ordered WS₁.₅Te₀.₅ (C2/m), isolated sheet, 3 layers / HSE06+D3(BJ) / calculated smallest direct gap: 1.858 eV / hole mass (harmonic mean over directions): 0.663 m_e
TiRh₂Sn (I4/mmm) / GGA-PBEsol / elastic constant C13: 166.0 GPa / elastic constant C33: 312.7 GPa / elastic constant C44: 83.45 GPa / Poisson's ratio (Hill average): 0.329 / longitudinal speed of sound in a polycrystal: 5.560 km/s / transverse speed of sound in a polycrystal: 2.807 km/s
Cu₂AlBS₄ (I4̄), substitutional Zn impurity at the Al site (ZnAl), 1 in 4 / r2SCAN+D3(BJ)-ATM (remark: doubtful: the moment doesn't fit the electron count, so bands are partly filled on this k-mesh) / net spin moment of the cell: 0.804 μB / largest spin moment on one atom: 0.068 μB
LiVTiSe₄ (Cm), (010) surface plane, 8.7 Å film / GGA-PBEsol / density of states within about 0.2 eV of the Fermi level: 0.433 states/eV per atom / spin polarisation near the Fermi level: 36.20 % / largest spin moment on one atom: 1.619 μB
CaCo₂Si₂, (100) slab, about 10 Å thick / DFT-LDA / work function: 4.34 eV
Rb₂FeH₄ (I4/mmm) / DFT-LDA / net magnetic moment: 0.29 μB per atom
Hf₃O (P6₃22) / MACE-MPA-0 (machine-learned potential) / volume: 17.2 Å³ per atom
YGaI4 (C2/m) / rVV10 (remark: doubtful) / mean electron effective mass: 0.82 electron masses
ScBi₃Se₄TeS (Cm) / HSE / calculated band gap: 1.30 eV
CoPtNiSi₃ (R3m), (112̄0) surface plane, 7.4 Å film / GGA-PBEsol (remark: doubtful: the cells may differ in a second way, such as a distortion that only some of them made, so their differences needn't come from the stated change) / surface energy: 1.76 J/m²
In3AlP3Sb (Cm), neutral P-on-Al antisite, 32-atom cell / DD-RSH-CAM / calculated widest gap near the Fermi level: 0.400 eV / calculated gap between filled and empty levels: 0.400 eV
VRu₄Ge₃ (I4/mmm) / PET-OMat-S (machine-learned potential) / lowest optical phonon at the zone centre (negative if imaginary): 105.8 cm⁻¹
V (Im3̄m), (101̄0) surface plane, 11.1 Å film / GGA-PBEsol / density of states within about 0.2 eV of the Fermi level: 1.688 states/eV per atom
BaZrN₂, (100) slab, about 10 Å thick, with Pb for the outermost Ba / GGA-PBEsol / electron affinity: 2.79 eV
K2NiF4-type Ca₂SiO₄, substitutional W impurity at the Ca site (WCa), 1 in 10 / BEEF-vdW (remark: doubtful: it includes the strain energy of another functional's geometry) / substitution energy: 9.43 eV
tetragonal SrTiO₃ (I4/mcm), substitutional Ca impurity at the Ti site (CaTi), 1 in 8 / r²SCAN / net spin moment of the cell: 1.951 μB / largest spin moment on one atom: 0.183 μB
PtPd₉Sn₂ (P4/mmm) / HSE03 / density of states within about 0.4 eV of the Fermi level: 0.585 states/eV per atom
LaRhNiAl₂ (P4/nmm) / r2SCAN+rVV10 / volume: 18.0 Å³ per atom
RbHgSbSe3 (P21/c) / HSE / formation energy: -0.62 eV per atom
In₅NP₂Sb₂ (R3m), (112̄0) surface plane, 8.4 Å film / r2SCAN+SOC / calculated smallest direct gap: 0.654 eV
TiSi₂ (C2/c) / MS-PBEl / density of states within about 0.4 eV of the Fermi level: 0.270 states/eV per atom
Zn2Si2As3Sb (C2) / GW (G₀W₀@HSE06) / calculated widest gap near the Fermi level: 1.352 eV / calculated gap between filled and empty levels: 1.352 eV
ordered CdSe₀.₇₅Te₀.₂₅ (R3m) / HSE / volume: 30.5 Å³ per atom
Pt₂CuIn (I4/mmm) / PET-OMat-S (machine-learned potential) / elastic constant C44: 60.78 GPa / Poisson's ratio (Hill average): 0.352 / longitudinal speed of sound in a polycrystal: 4.020 km/s / transverse speed of sound in a polycrystal: 1.922 km/s / elastic Debye temperature: 256.3 K
Hf₂NiAsP (P6₃/mmc), (101̄0) surface plane, 13.0 Å film / MACE-MPA-0 (machine-learned potential) / surface energy: 1.77 J/m²
YRhAu₂ (I4̄m2) / OFR2 / density of states within about 0.2 eV of the Fermi level: 0.387 states/eV per atom / mean Fermi velocity: 5.265 10⁵ m/s
MnAl₂ (Fddd), (010) surface plane, 5.9 Å film / r²SCAN (remark: doubtful) / work function: 4.68 eV
Sn2GeSi9 (P3m1) / r2SCAN+SOC / density of states within about 0.4 eV of the Fermi level: 0.083 states/eV per atom
CsAuF₆ (R3̄m), (112̄0) surface plane, 16.1 Å film / HSE / mean distance to the nearest neighbour: 2.053 Å / distance between the film's outermost nuclei: 14.88 Å / shortest distance between two atoms: 1.888 Å
La₂PtAl (R3m), substitutional Ga impurity at the Al site (GaAl), 1 in 8 / HSE / substitution energy: -0.23 eV
InAl4As3Sb2 (Imm2) / r²SCAN / volume: 26.5 Å³ per atom
ordered ZrSb₀.₅P₀.₅ (P6₃/mmc) / r²SCAN / density of states within about 0.4 eV of the Fermi level: 0.291 states/eV per atom